First-principles data

When a surface Ga atom (bonded to 3 As, and to F of the adsorbate; 0.3 Å below the adsorbate-free surface's top heavy atom; one of 4 alike) beside reacted SF6 (split into F3S (with no bond to the surface) and 3 × F (on Ga)) on clean GaAs(110) slab (coverage 0.74 per nm²) is calculated with r2SCAN ΔSCF on r2SCAN+rVV10 geometries (remark: its lab check passed, but had no case like this; other products may be lower), the Ga 2p3/2 binding energy shift relative to the substrate peak is 0.38 eV, the initial-state contribution to the Ga 2p3/2 core-level shift relative to the substrate peak is -0.08 eV and the screening component of the substrate-referenced gallium 2p3/2 binding-energy shift is 0.46 eV.